Calculated properties

According to GGA-PBEsol, InAl3AsSb3 in Cm has a formation energy from the elements of -0.1 eV atom⁻¹.